DFT results

GeBi₂Te₄, isolated sheet, two layers, parallel, Te over a deeper Te | LDA | E_vac − E_CBM: 4.52 eV